When a neutral hafnium vacancy in monoclinic ordered Hf$_{0.5}$Zr$_{0.5}$O$_2$ in #7 (periodic cell with 24 atoms) is calculated with LAK, the calculated largest gap near E$_F$ is 3.339 eV and the calculated energy gap between occupied and unoccupied states is 0.000 eV.
When tetragonal CrTi$_3$N$_4$ in #123 is calculated with SCAN, the calculated band gap is 0.00 eV.
When a neutral fluorine vacancy in hexagonal LaH$_2$F in #191 (32-atom supercell, referenced to the pure elements) is calculated with GGA-PBEsol, the defect formation energy is 6.41 eV.
We ran EAM (force field) on cubic AgCo$_2$Ta in #225 and found that its mean atomic volume is 14.1 Å^3/atom.
We ran PET-OMat-S+D3(BJ) (machine-learned potential) on monoclinic ordered GaSe$_{0.75}$S$_{0.25}$ in #8 and found that its mean atomic volume is 23.7 Å^3/atom.
We ran WC on phosphorus incorporated on the molybdenum sublattice in tetragonal MoSiC$_2$ in #115 (1 out of 8) (remark: doubtful: it includes the strain energy of another functional's geometry) and found that its substitution energy E$_{sub}$ is -0.78 eV.
When the (11$\bar{2}$0) surface plane of hexagonal MoHfN$_2$ in #187 (8.8 Å thick layer) is calculated with GGA-PBEsol, the work function Φ is 4.07 eV.
When monoclinic Zn$_4$MgHgS$_4$Se$_2$ in #8 is calculated with GGA-PBE, the mean atomic volume is 22.8 Å^3/atom.